Q: What does r²SCAN+rVV10 give for Ba₈Sb₅Br (I4̄, #82)?
A: The field gradient Vzz (Br) is 0.88 ×10²¹ V/m², the field gradient's asymmetry (Br) is 0.00, the quadrupole coupling size (Br) is 6.61 MHz and the highest NQR line (Br) is 3.30 MHz.

Q: What does DFT (r2SCAN) give for BaTaO₂N (barium tantalum oxynitride) (P4/mmm, #123)?
A: The field gradient Vzz (N) is -2.68 ×10²¹ V/m², the field gradient's asymmetry (N) is 0.00, the quadrupole coupling size (N) is 1.33 MHz and the highest NQR line (N) is 0.995 MHz.

Task: estimate the DFT (r2SCAN) result for TaNiAu (Imm2, #44).
Answer: field gradient Vzz (Ta) -8.98 ×10²¹ V/m², field gradient's asymmetry (Ta) 0.15, quadrupole coupling size (Ta) 688 MHz, highest NQR line (Ta) 147 MHz, field gradient Vzz (Ni) 1.83 ×10²¹ V/m² and field gradient's asymmetry (Ni) 0.89

Q: What does DFT (r2SCAN) give for Sc₂InAl (I4/mmm, #139)?
A: The field gradient Vzz (Sc) is 0.76 ×10²¹ V/m², the field gradient's asymmetry (Sc) is 0.00, the quadrupole coupling size (Sc) is 4.02 MHz, the highest NQR line (Sc) is 0.861 MHz, the field gradient Vzz (In) is -11.3 ×10²¹ V/m² and the field gradient's asymmetry (In) is 0.00.